Calculated properties

| crystal | space group | system | method | remark | binding energy Eb (positive values indicate an attractive interaction) [eV] |
|---|---|---|---|---|---|
| cubic Mo | Im-3m | Mn_Mo-N_i pair, 108-site supercell, 1.85 Å apart, sharing 4 host neighbours, N beside 5 Mo | RPBE on rescaled r2SCAN geometries | not checked against measurements; the functionals find different magnetic states; the interaction reaches far, so further shells and periodic images may matter | 0.775 |